* thermal ALD of Ir on Ir(211) from Ir(C2H4)2Cp, then HCOOH, doses: 10 Pa for 2 s then 100 Pa for 10 s, with 5 s purges: a mean-field microkinetic model on rev-vdW-DF2 (worse than guessing on published processes) (remark: this model missed its lab check; every site acts as a step edge in the model; the precursor already loosens a ligand as it lands; the model has no sink for the precursor's carbon, so any that stays limits growth; self-limited growth, with solid C favoured) net number of Ir atoms deposited per unit area per cycle at 400 °C 4.4 atoms/nm²